Calculated properties

| compound | system | method | remark | result |
|---|---|---|---|---|
| baddeleyite-type (P21/c) HfO2 with 4.69% of O sites left empty and no charge compensation of the vacancies | Hf32O61 supercell, zero stress | DFT-PBEsol | not checked against measurements | energy relative to the polar Pca21 phase -48.6 meV per formula unit |
| wurtzite-structure Al0.67Sc0.33N with 6.25% cation-site occupancy by silicon and 2.08% charge-compensating metal-site vacancies | zero stress, single Al28Sc16Si3N48 SQS, homogeneous polarization switching via the nonpolar h-BN-like phase | DFT-PBEsol | the same calculation in r2SCAN+rVV10 missed its lab check; real films switch at far lower fields | intrinsic coercive field from the path's steepest slope (forward) 10.7 MV/cm; intrinsic coercive field from the path's steepest slope (backward) 13.2 MV/cm |
| amorphous SiO2 capacitor with Mo(110) electrodes and 1.8 excess O atoms per nm² | Si atom (bonded to 2 O at 1.66 to 1.73 Å and 3 Mo at 2.38 to 2.97 Å; 2.0 Å into the amorphous SiO2 from the electrode's outer plane) in a stack | LAK ΔSCF on r2SCAN geometries | atoms' shifts narrowly missed their lab check; one small model of the interface; the stack has a lower, rebuilt form; the oxide's binding energies are probably too high | core-level Si 2p binding energy (from the Fermi level, calibrated to one measured line) 100.89 eV |
| 4-formula-unit SrTiO3 perovskite supercell with 1 Nb substituted for Ti and 1 N for O | stress-free P1 cell, most stable ordering found, pseudocubic frame with a ≤ b ≤ c | DFT-PBEsol | the same calculation in r2SCAN+rVV10 missed its lab check; functionals disagree on whether it's polar; the cell is polar, so this may be a frozen ferroelectric's response; omits the quantum motion that keeps real SrTiO3 non-polar | soft-mode frequency along a 41 cm-1; soft-mode frequency along b 41 cm-1; soft-mode frequency along c 144 cm-1; soft-mode share of the ionic permittivity along a 0.42; soft-mode share of the ionic permittivity along b 0.40; soft-mode share of the ionic permittivity along c 0.28 |
| gas-phase dissociative ionization e⁻ + TeMe(vinyl) → TeMe⁺ + C2H3 + 2 e⁻ | - | r2SCAN-D4//ωB97X-D3(BJ) | not checked against measurements | thermochemical threshold energy at 0 K 10.79 eV |
| formation of GaF2 and CH3F from GaF3 and CH3 via gas-phase abstraction | - | transition-state theory with Eckart tunneling on PBE0-D3(BJ)//ωB97X-D3(BJ) | - | log10 of the rate constant in cm³ molecule⁻¹ s⁻¹ (100 °C, high-pressure limit) -24.9; log10 of the rate constant in cm³ molecule⁻¹ s⁻¹ (200 °C, high-pressure limit) -22.2; log10 of the rate constant in cm³ molecule⁻¹ s⁻¹ (300 °C, high-pressure limit) -20.4; log10 of the rate constant in cm³ molecule⁻¹ s⁻¹ (400 °C, high-pressure limit) -19.1 |
| gaseous Ta(NtBu)(NEtMe) | name: (tert-butylimido)(ethylmethylamido)tantalum | ωB97M-V//ωB97X-D3(BJ) | not checked against measurements | vertical ionization energy 6.17 eV; adiabatic ionization energy (the cation is rearranged) 5.86 eV; vertical electron affinity 0.36 eV; adiabatic electron affinity 0.70 eV |
| a-InGaZnO (In:Ga:Zn = 1:3:2) | Zn atom (neighbours O at 2.00, 2.06, 2.13 and 2.17 Å; H at 1.85 Å; nearest metal Ga at 3.01 Å; 1.85 Å from the defect) at interstitial H (charge 0; as H on metal; nearest metals Zn at 1.9 Å, Zn at 2.5 Å, Ga at 2.5 Å, Zn at 2.7 Å and Ga at 3.0 Å) | LAK on r2SCAN geometries | a learned potential made the glass; the structure isn't a minimum in HSE06; this form is never the stable one in HSE06 | net s spin on the atom (in its PAW sphere) -0.004 electrons; net p spin on the atom (in its PAW sphere) 0.012 electrons; net d spin on the atom (in its PAW sphere) 0.049 electrons |